Simulation summary

Task: estimate the r²SCAN ΔSCF on r²SCAN+rVV10 geometries result for an N atom (in C16H40N4Ta; bonded to C and Ta) of reacted Ta(NtBu)(NEt2)3 (turned into C16H40N4Ta (with H from the slab, on O)) on hydroxylated monoclinic HfO2(-111), with 2.3 terminal OH and 2.3 bridging OH per nm² (coverage 0.57 per nm²) (remark: its lab check passed, but had no case like this; other products may be lower).
Answer: N 1s binding energy (referenced to the vacuum level of the adsorbate-free surface, calibrated to one measured line) 401.35 eV